Calculated properties

According to MACE-MPA-0 (machine-learned potential), Ag6AsPO6 in R3 has a transverse sound velocity vt of the polycrystalline aggregate of 1.536 km s⁻¹ and an elastic-constant Debye temperature TD of 212.5 K. According to SevenNet-0 (machine-learned potential), Al2TaZr3C2 in Cm has a transverse sound velocity vt of the polycrystalline aggregate of 2.702 km s⁻¹ and an elastic-constant Debye temperature TD of 352.4 K. According to MACE-MPA-0 (machine-learned potential), NbTa2CaO8 in Cm has a transverse sound velocity vt of the polycrystalline aggregate of 2.295 km s⁻¹ and an elastic-constant Debye temperature TD of 314.1 K. At the PBEsol level, AlCo4Ti5 in P4/mmm shows a transverse sound velocity vt of the polycrystalline aggregate of 2.933 km s⁻¹ and an elastic-constant Debye temperature TD of 413.5 K. At the PBEsol level, Zr6SeS3 in Amm2 shows a transverse sound velocity vt of the polycrystalline aggregate of 3.128 km s⁻¹ and an elastic-constant Debye temperature TD of 386.3 K. According to MACE-MPA-0 (machine-learned potential), Sc4SnBi in Imma has a transverse sound velocity vt of the polycrystalline aggregate of 2.357 km s⁻¹ and an elastic-constant Debye temperature TD of 268.9 K. At the PET-OMat-S (machine-learned potential) level, Ru3Co2Ir4 in Immm shows a transverse sound velocity vt of the polycrystalline aggregate of 3.395 km s⁻¹ and an elastic-constant Debye temperature TD of 470.4 K. According to MACE-MPA-0 (machine-learned potential), ordered Ta0.75Nb0.25Ni3 in Immm has a transverse sound velocity vt of the polycrystalline aggregate of 2.998 km s⁻¹ and an elastic-constant Debye temperature TD of 429.9 K. At the PBEsol level, Al5Fe2Ti in I4/mmm (remark: doubtful: it relaxed to a cell whose proportions differ from the given one's by over 8%) shows a transverse sound velocity vt of the polycrystalline aggregate of 4.025 km s⁻¹ and an elastic-constant Debye temperature TD of 557.6 K. At the PET-OMAD-S (machine-learned potential) level, ordered Cd0.25Hg0.25Mg0.5S0.25Se0.75 in Cm shows a transverse sound velocity vt of the polycrystalline aggregate of 1.639 km s⁻¹ and an elastic-constant Debye temperature TD of 185.0 K. According to MACE-MPA-0 (machine-learned potential), Ba3PbTi2Nb2O12 in I4mm has a transverse sound velocity vt of the polycrystalline aggregate of 3.370 km s⁻¹ and an elastic-constant Debye temperature TD of 466.2 K. At the PBEsol level, Ba6As4BiSb in P31m shows a transverse sound velocity vt of the polycrystalline aggregate of 1.672 km s⁻¹ and an elastic-constant Debye temperature TD of 165.9 K. According to PBEsol, Al3MnY3Ge2 in P-62m (remark: not the ground state) has a transverse sound velocity vt of the polycrystalline aggregate of 3.640 km s⁻¹ and an elastic-constant Debye temperature TD of 447.9 K. According to EAM (force field), AgCu2Au2Ni4 in Cm has a transverse sound velocity vt of the polycrystalline aggregate of 1.551 km s⁻¹ and an elastic-constant Debye temperature TD of 219.9 K. According to PET-OMat-S (machine-learned potential), ordered Na2AlScTe2.5Se1.5 in Cm has a transverse sound velocity vt of the polycrystalline aggregate of 2.110 km s⁻¹ and an elastic-constant Debye temperature TD of 233.9 K. According to PBEsol, GaAl2Li3S6 in Cm has a transverse sound velocity vt of the polycrystalline aggregate of 2.384 km s⁻¹ and an elastic-constant Debye temperature TD of 309.5 K.